DFT results

At the harmonic transition-state theory on r²SCAN+rVV10//rev-vdW-DF2 level, the conversion of surface-bound CH$_{3}$CH$_{2}$OH to surface-bound CH$_{3}$CHOH and one H adatom on Mo(110) with acac preadsorbed at an areal density of 2.3 nm⁻² (1.75 nm² cell, acac: acetylacetonate) (remark: the same calculation in rev-vdW-DF2 missed its lab check on clean surfaces' barriers; the layer has a lower arrangement that the search missed; any barrier to entering the layer is left out) shows a log10 of the reactive sticking coefficient at 300 °C, neglecting site blocking by the layer of -3.1.